Calculated properties

formula & case & functional & remark & result \\
\hline
amorphous 4:1:1 indium-gallium-zinc oxide & O atom (bonded to 3 In and 1 Ga; 3.85 Å from the defect) at interstitial H (charge -1; as H on metal; nearest metals In at 1.7 Å, In at 2.1 Å, In at 3.1 Å, Ga at 3.2 Å and Ga at 3.4 Å) & HSE06 on r2SCAN geometries & such values missed their lab check; a learned potential made the glass; usually not the lowest form at this charge & quadrupole coupling C_Q of ¹⁷O 2.67 MHz \\
reduced-density amorphous InGaZnO4 (ρ = 4.75 g cm⁻³) & O atom (bonded to 2 In and 1 Zn; 2.90 Å from the defect) at interstitial H (charge -1; as H on metal; nearest metals Zn at 1.6 Å, In at 2.1 Å, Zn at 2.1 Å, Ga at 3.0 Å and In at 3.2 Å) & LAK on r2SCAN geometries & such values missed their lab check; a learned potential made the glass; usually not the lowest form at this charge & quadrupole coupling C_Q of ¹⁷O -5.17 MHz \\
amorphous InGaO_x (In/Ga = 3/1) & O atom (bonded to 3 In and 1 Ga; 3.20 Å from the defect) at an O vacancy (charge 0; the missing O was bonded to 3 In and 1 Ga; nearest metals Ga at 1.5 Å, In at 1.8 Å, In at 2.4 Å, In at 3.3 Å and Ga at 3.3 Å) & HSE06 on r2SCAN geometries & such values missed their lab check; a learned potential made the glass & quadrupole coupling C_Q of ¹⁷O 2.92 MHz \\
amorphous In-Ga-Zn oxide (In:Ga:Zn = 1:1:4) & O atom (bonded to 1 In and 3 Zn at 1.88 to 2.13 Å), defect-free, quenched sample 4 & r2SCAN & such values missed their lab check; a learned potential made the glass & quadrupole coupling C_Q of ¹⁷O -1.90 MHz; field-gradient asymmetry η 0.65 \\